Simulation summary

harmonic transition-state theory on rev-vdW-DF2 predicts that H abstraction from SiH(CH3)3* forming Si(CH3)3* and H* on Mo(110) functionalized with 2.3 acac per nm² (1.75 nm² cell, acac: acetylacetonate) (remark: this method missed its lab check on clean surfaces' barriers; the layer has a lower arrangement that the search missed; may be too fast, as any rise to the separated fragments isn't counted) has a log10 k_fwd (s⁻¹) at 200 °C of 5.1, a log10 k_fwd (s⁻¹) at 300 °C of 6.0, a log10 k_fwd (s⁻¹) at 400 °C of 6.7 and a log10 of the reactive sticking coefficient at 300 °C, neglecting site blocking by the layer of -6.3.
harmonic transition-state theory on RPBE//rev-vdW-DF2 predicts that cyclo[C(CH3)CH(O)CHCCH]_ads → cyclo[C(CH3)CCCHCH(O)]_ads + H_ads at the iridium (100) surface has a log10 k_fwd (s⁻¹) at 200 °C of 8.9, a log10 k_fwd (s⁻¹) at 300 °C of 9.6, a log10 k_fwd (s⁻¹) at 400 °C of 10.2 and a log10 of the reverse rate coefficient in s⁻¹ per surface site at 300 °C, for unit coverages of the reacting species of 8.1.
harmonic transition-state theory on RPBE//rev-vdW-DF2 gives the surface reaction CH3OH(ads) → CH3(ads) + OH(ads) on CO-covered Ru(0001) (9.8 CO per nm²) (1.02 nm² cell) (remark: the barrier may be too high, as the path starts above the reactants' lowest state) a log10 k_fwd (s⁻¹) at 200 °C of -7.3, a log10 k_fwd (s⁻¹) at 300 °C of -3.5, a log10 k_fwd (s⁻¹) at 400 °C of -0.8, a log10 of the reverse rate coefficient in s⁻¹ per surface site at 300 °C, for unit coverages of the reacting species of -4.2 and a log10 of the reactive sticking coefficient at 300 °C, neglecting site blocking by the layer of -22.2.
harmonic transition-state theory on RPBE//rev-vdW-DF2 gives the reaction Rh(EtCp)* → Rh* + (EtCp)* on Rh(211) (remark: an adsorbate's ring lies on the surface, and has nearly left its metal; an earlier saddle may be higher) a log10 k_fwd (s⁻¹) at 200 °C of 5.7, a log10 k_fwd (s⁻¹) at 300 °C of 6.9 and a log10 k_fwd (s⁻¹) at 400 °C of 7.8.
harmonic transition-state theory on RPBE//rev-vdW-DF2 predicts that Al(N(CH3)2)Cl* → AlCl* + N(CH3)2* on the Al-terminated NiAl(100) surface has a log10 k_fwd (s⁻¹) at 200 °C of 5.7, a log10 k_fwd (s⁻¹) at 300 °C of 7.1, a log10 k_fwd (s⁻¹) at 400 °C of 8.0 and a log10 of the reverse rate coefficient in s⁻¹ per surface site at 300 °C, for unit coverages of the reacting species of 4.0.